First-principles data

We ran HSE06 with spin–orbit coupling on cubic ZrRu₃C in Pm3̄m, #221 and found that its intrinsic thermopower at 300 K with a scattering rate proportional to the density of states is 2 μV K⁻¹, its intrinsic thermopower at 600 K with a scattering rate proportional to the density of states is 4 μV K⁻¹ and its intrinsic thermopower at 900 K with a scattering rate proportional to the density of states is 5 μV K⁻¹.
We ran HSE06 with spin–orbit coupling on tetragonal MgBeSi₂As₄ in I4̄, #82 and found that its intrinsic thermopower at 900 K with a scattering rate proportional to the density of states is -622 μV K⁻¹.